{"compound": "tetragonal palladium oxide", "system": "+3% uniaxial strain along [001], other dimensions held", "method": "DFT-r2SCAN", "E_strain [meV per atom]": 11.77, "uniaxial normal stress (compression negative) [GPa]": 10.12}